r2SCAN-D4/SMD//B3LYP-D4 with no outer waters run on the aqueous conversion of [Ce(C6H4O2)2(H2O)4]⁻ (distorted dodecahedral, doublet, ligand bound by 4 phenolic O) to [Ce(C6H4O2)2(H2O)3]⁻ (capped trigonal prismatic, doublet, ligand bound by 4 phenolic O), balanced by liquid water; ligand, in any protonation state: catecholate (remark: not checked against measurements; Ce's f orbital was held fixed, which can move it by several kJ/mol) finished: ΔG° at 25 °C = -5.2 kJ mol⁻¹
r2SCAN-D4/SMD//B3LYP-D4 with no outer waters run on aqueous conversion of [Hf(C5H7NO4)(OH)2(H2O)2] (distorted pentagonal bipyramidal, singlet, ligand bound by 1 amine N and 2 carboxyl O) to [Hf(C5H7NO4)(OH)2(H2O)] (octahedral, singlet, ligand bound by 1 amine N and 2 carboxyl O), balanced by liquid water; ligand, in any protonation state: L-glutamate (remark: not checked against measurements) finished: ΔG° at 25 °C = 0.4 kJ mol⁻¹